Computed values

Within transition-state theory on optB88-vdW//r²SCAN+rVV10, tricarbonyl(2,3-dimethylbutadiene)ruthenium adsorbed on a full inhibitor layer of butylphosphonic acid (bound by BuPO3H2 + OH* → PC4H10O3* + H2O; 3.4 per nm²) on a-SiO₂ with an OH site density of 4.1 sites/nm² (1.45 nm² cell) (remark: not checked against measurements; one patch of a glass that a learned potential made; the slab has a lower form; with estimated vibrations) is found to have a log10 of the rate constant of molecular desorption in s⁻¹ (150 °C) of 9.2, a log10 of the rate constant of molecular desorption in s⁻¹ (250 °C) of 11.0 and a log10 of the rate constant of molecular desorption in s⁻¹ (350 °C) of 12.1.